Computed values

Compound; Space group; Case; Theory; Result; experiment
rhombohedral Cd2HfSnO6; R3; -; SevenNet-0 (machine-learned potential); formation energy per atom -2.0 eV per atom; -
SnSi2CGe2; P3m1; -; PBE; average DOS within approximately ±0.2 eV of the Fermi level 0.275 states/eV per atom; -
argutite (germania); -; at 10 GPa; PBEsol; "unit cell dimension a 4.354 Å; lattice constant c 2.867 Å; mass per unit volume 6.394 g cm⁻³; mean distance to the closest neighbouring atom 1.870 Å; shortest O–neighbor distance in the first coordination shell 1.870 Å; largest O–ligand distance in the first coordination shell 1.878 Å"; "GeO2 (rutile, P42/mnm) at ambient pressure: a = 4.39, c = 2.86 Å; GeO2 (tetragonal, P42/mnm) at ambient pressure: density 6.239 g/cm³ (298 K)"
trigonal PdCr2RuP4; P-3m1; -1.2% biaxial strain in the (0001) plane; PBE; out-of-plane strain normal to (0001) 1.644 %; -